1. Ni5Pd3B4 (Cm): HSEsol (remark: doubtful: it includes the strain energy of another functional's geometry) alloy formation enthalpy from the Pnnm parent compounds Pd₂B and Ni₂B 82.82 meV/atom
2. IrAl₃ intermetallic (P6₃/mmc, #194), substitutional tin impurity at the iridium site (Sn_Ir), 12.5% Sn doping: DFT (PBEsol) electronic DOS in a window of about ±0.4 eV centered on the Fermi energy 0.267 states/eV per atom
3. MgIrCoAl intermetallic (F-43m, #216), substitutional rhodium impurity at the cobalt site (Rh_Co), substitution level 1/8: DFT (PBEsol) electronic DOS in a window of about ±0.4 eV centered on the Fermi energy 0.750 states/eV per atom
4. Mg2ZnO3 (Cmc21), (100) surface, 14.7 Å film: DFT (PBEsol) valence band maximum below the vacuum level 5.45 eV
5. ZrInAl2 (I-4m2): DFT (PBEsol) enthalpy of formation -0.39 eV/atom
6. GaAl₄As₂Sb₃ (Cm, #8), (010) slab, film thickness 8.4 Å: HSE06 hybrid DFT E_surf 0.64 J/m2
7. Ti₄AgZn intermetallic (P4/mmm, #123), (110) slab, film thickness 6.2 Å: DFT (PBEsol) calculated energy gap 0.00 eV
8. Rh₃CoRu₄ intermetallic (P2/m, #10): DFT (PBEsol) net magnetization 0.08 μB per atom
9. Pd3Au2Mg (Cmmm): PET-OMat-S (machine-learned potential) atomic volume 16.4 Å³ per atom
10. TaNO (C2/m), Re substituting for Ta (next to 3 N and 3 O), 1 in 12: HSE06 hybrid DFT cell length a 12.97 angstrom, cell length b 3.864 angstrom, unit cell dimension c 6.688 angstrom, mean dopant–neighbour distance over the 6 closest atoms 2.019 angstrom, change in cell volume per atom -0.201 %
11. Mn₂Fe₃Ni₂ intermetallic (C2/m, #12), (100) slab, film thickness 14.8 Å: r2SCAN meta-GGA (remark: not the ground state; doubtful) electron work function 4.45 eV
12. titanium tantalum carbide TiTaC₂ (P4mm, #99): r2SCAN meta-GGA electronic DOS in a window of about ±0.4 eV centered on the Fermi energy 0.271 states/eV per atom
13. calcium indium nitride CaInN, slab model of the (100) surface, ~11 Å thick, indexed on the ordered crystal's axes: SCAN+rVV10 calculated energy gap 0.00 eV
14. vanadium cobalt nickel silicide V₂CoNiSi₂ (R-3m, #166): r2SCAN meta-GGA electronic DOS in a window of about ±0.4 eV centered on the Fermi energy 0.705 states/eV per atom, electron spin polarization in an energy window around EF 12.53 %, maximum atom-resolved spin moment 0.943 μB
15. MnAlSi (P4/nmm), (001) surface, 11.4 Å film: v2-sregTM electron work function 4.76 eV
16. ordered Ca₃Ga₀.₅Al₀.₅, slab model of the (100) surface, ~13 Å thick ({110} of the parent tetragonal lattice), outermost Al replaced by Cd: HSE06 hybrid DFT calculated energy gap 0.00 eV